{"formula": "Zr(NMe2)4 adsorbed on hydroxylated wurtzite ZnO(0001), with 5.6 bridging OH per nm²", "case": "adsorbed without dissociation, 0.92/nm²", "xc": "HSE06-D3//r²SCAN+rVV10", "remark": "not checked against measurements; the slab has an unscreened polarization field; a bond of the surface opens", "adsorption energy (negative if bound) [eV]": -3.29}
{"formula": "N2H4 adsorbed on CH2CHCH2-precovered Mo(321) with 2.7 CH2CHCH2 per nm²", "case": "supercell area of 1.11 nm²", "xc": "r²SCAN+rVV10//rev-vdW-DF2", "remark": "the same calculation in rev-vdW-DF2 missed its lab check on clean surfaces; the layer rearranges into a higher form than its reference, and a lower one may exist", "adsorption energy (negative if bound) [eV]": -1.44, "change in adsorption energy from the clean surface (positive if weaker) [eV]": 0.61}